Computed values

α-MgPd₃ [I4/mmm, #139], r2SCAN-relaxed structure | PBEsol + Boltzmann transport with a constant relaxation time (remark: the same calculation in r2SCAN missed its lab check on Hall coefficients for a constant mean free path; the mean Hall coefficient's sign depends on the scattering that is assumed) | ordinary RH at 295 K (H ∥ a, low-field limit, negative if electron-like) -2.46 ×10⁻¹⁰ m³/C | ordinary Hall coefficient R0 in the low-field limit (T = 295 K, H ∥ c, negative for electrons) -2.89 ×10⁻¹⁰ m³/C | orientationally averaged weak-field ordinary Hall coefficient at 295 K -2.60 ×10⁻¹⁰ m³/C
amorphous oxide with a metal composition of In:Ga:Zn = 3:1:1, O atom (neighbours Ga at 1.91 Å (which has 5 O), Ga at 2.08 Å (5 O), In at 2.18 Å (6 O), In at 2.19 Å (6 O)), quenched, defect-free, sample ID 1, 1 eV broadening applied, energy calibrant: measured ZnO peak | r2SCAN with half a core hole (remark: such values missed their lab check; a learned potential made the glass) | oxygen K-edge XAS onset (0.25 Mb cross-section threshold) 532.56 eV | center of gravity of the O K-edge absorption from 528 to 548 eV 538.83 eV | location of the 1st of 2 maxima in the O K-edge absorption cross-section 534.7 eV | energy of the 2nd of 2 peaks in the O K-edge XANES 539.8 eV
bilayer of WSSe (S-W-Se from the bottom) on MoSSe (S-Mo-Se from the bottom) in AbA CaC stacking, site letters run upward, cations lowercase and anions uppercase, layers constrained to equal in-plane lattice constants | rev-vdW-DF2 with spin-orbit coupling (remark: not checked against measurements) | Ev(Γ) vs. top-surface vacuum level -4.638 eV | proportion of the valence-band-edge state localised in layer 1 from the bottom 77 % | proportion of the valence-band-edge state localised in layer 2 from the bottom 23 % | E_CBM(0.55 Γ→K) − E_vac (top side) -3.681 eV | layer-projected weight of the conduction band minimum (CBM) on layer 1 from the bottom 12 % | layer-projected weight of the conduction band minimum (CBM) on layer 2 from the bottom 88 %
ZrO2 [Pca21], interstitial Co | HSE06 (remark: a lower state may be missing; this method missed its lab check on levels) | PL FWHM (300 K, hole capture, initial charge +1) 0.67 eV
clean Ge(001)-2×1, reaction Sn (second layer) + Ge (top layer) → Sn (top layer) + Ge (second layer) (direct exchange between the top two layers; the two bonded atoms swap places directly, with no adatom or vacancy to help), 2.56 nm² cell | HSE06-D3(BJ)//r2SCAN+rVV10 (remark: not checked against measurements; a bare dimer is flat rather than buckled in some state; a structure isn't fully relaxed; its electronic state is in doubt) | activation energy 1.52 eV | activation energy for the back reaction 1.71 eV | overall energy barrier (largest rise from any state to a later one) 1.52 eV
amorphous oxide with a metal composition of In:Ga:Zn = 3:2:1, In atom (bonded to 5 O and 1 H; to 6 O without the defect; 2.29 Å from the defect) at an O vacancy holding one H (charge -1; as H on metal; the missing O was bonded to 3 In and 1 Ga; nearest metals Ga at 2.0 Å, In at 2.3 Å, In at 2.3 Å, In at 2.8 Å and Zn at 3.5 Å) | LAK on r2SCAN geometries (remark: such values missed their lab check, which had only other elements; a learned potential made the glass; it may ionize in a larger cell; metals trap two of the electrons, and in HSE06 such forms are almost never as stable as charge +1; includes a lasting rearrangement of the glass) | ¹¹⁵In NQCC (C_Q) 189 MHz
free-standing (100) slab of antipolar orthorhombic (Pbca) Hf₀.₅Zr₀.₅O₂ with 6 cation layers, layered order with alternate Hf and Zr planes, 10.0 × 5.2 × 5.1 Å reference cell for indices, +3% biaxial lattice strain, no surface passivation | LDA on r2SCAN+rVV10 geometries (remark: not checked against measurements) | surface energy σ (mean of both faces, relative to the equally strained crystal) 1.8 J/m2 | relative energy (unstrained monoclinic P21/c bulk taken as zero) 682.0 meV per cation | energy of the equally strained parent crystal relative to the unstrained bulk monoclinic (P21/c) phase 144.0 meV per cation | vacuum-level difference ΔE_vac between the two sides (absolute value) 0.00 eV
O-substituted N site in an a-HfO₂ layer stack contacted by TaN(001) electrodes, electrode termination layer at interface 1, bonded to 1 Hf and 5 Ta atoms, sheet density 8.0×10¹³/cm² | HSE06 (remark: one site in one model; not checked against measurements) | E^f at EF of the metal electrode, vs. O₂ and N₂ molecules -0.88 eV
the reactant complex of the gas-phase reaction Hf(CH3O)3Cp + SiH(NH2)3 → HfH(CH3O)3 + Si(NH2)3(cyclo[CHCHCHCHCH]), singlet; second reactant: a molecular model of a hydride on nitride; surface modeled: silicon nitride | ωB97X-D3(BJ) | silicon–carbon distance for the bond that the reaction forms 3.60 Å | Mayer bond order for the silicon–carbon bond established in the course of the reaction 0.00
dehydrated amorphous SiO₂ with strained, exposed Si sites and 1.4 free OH/nm², O atom (bonded to H and C; donating an H bond to O) of intact adsorbed EtCOOH, surface coverage 0.69 nm⁻² | r2SCAN ΔSCF on r2SCAN+rVV10 geometries (remark: not checked against measurements; one small patch, and a learned potential made the glass; the surface is metastable, as it has a lower form; at best metastable, as a reacted form is lower) | core-level O 1s binding-energy shift (relative to O bonded to H and C in gaseous EtCOOH) -0.15 eV | initial-state part of the O 1s shift (relative to O bonded to H and C in gaseous EtCOOH) 1.18 eV | final-state (screening) part of the O 1s shift (relative to O bonded to H and C in gaseous EtCOOH) -1.33 eV
low-density a-InGaZnO₄ (ρ = 5.53 g/cm³), In atom (neighbours O at 2.08, 2.13, 2.14, 2.41 and 2.58 Å; nearest metal Ga at 3.10 Å; 1.93 Å from the defect) with the most spin in its sphere at an O vacancy holding one H (charge 0; as H on metal; the missing O was bonded to 3 In and 1 Ga; nearest metals In at 1.9 Å, Zn at 2.1 Å, In at 2.3 Å, Ga at 3.0 Å and Ga at 3.5 Å) | LAK on r2SCAN geometries (remark: a learned potential made the glass; this form is never the stable one in HSE06) | Ns↑ − Ns↓ in the atom's PAW sphere 0.131 electrons | np↑ − np↓ within the atomic PAW sphere 0.069 electrons | d-orbital spin population in the atom's PAW sphere 0.000 electrons
ZrO₂ in the monoclinic P21/c phase with cation-site fractions of 3.12% La and 3.12% Ga and a compensating O-site vacancy fraction of 1.56%, stress-free, Zr₃₀LaGaO₆₃ SQS supercell, one configuration | HSE06 on r2SCAN+rVV10 geometries (remark: not checked against measurements) | calculated bandgap energy (counting any defect levels) 4.9 eV
Si(111) whose top-layer Si atoms each carry one H, etch step H2O2(g) → OH (on its neighbour Si) + OH (on the site's own Si), with the surface's Si-Si (the named bond) parted, which frees SiF3(OH) (the first reaction of H2O2 near the Si-Si back bond of (*Si)SiF3; once the site has reacted with 2 HF), in-plane supercell area: 1.15 nm2 | HSE06-D3(BJ)//r2SCAN+rVV10 with a ωB97M-V cluster correction (remark: not checked against measurements) | E_ads before reaction (negative = bound) -0.27 eV | reaction energy referenced to the separated reactants -5.70 eV
vacancy of Li at the 180° domain wall on (11-20) in R3c LiNbO3, Y wall, defect charge -1, fractional position (0.25, 0.25, 0.25) in the non-polar parent's rhombohedral cell, areal density one defect per 82 Å² | HSE06 on r2SCAN+rVV10 geometries (remark: not checked against measurements) | energy barrier for moving the defect-free domain wall over the same wall area 0.219 eV
P at the (101̄1)[12̄10] symmetric tilt grain boundary in hcp Ru, number of solute atoms per unit GB area = 1.52 nm⁻² | r²SCAN (remark: this method missed its lab check) | segregation energy at the most stable site, relative to the most stable site in bulk Ru (negative = bound) -1.13 eV
anatase TiO2 with 4 interstitial H and 1 Ti vacancy in 8 formula units, lowest-energy configuration found, zero stress, space group P1, axes of the ideal anatase cell with a ≤ b | r2SCAN+rVV10 (remark: not checked against measurements) | a 3.737 Å | unit-cell dimension b 3.818 Å | length of lattice vector c 9.635 Å | volume per formula unit 34.36 Å^3 | maximum deviation from 90° of the angles between lattice vectors 0.5 degrees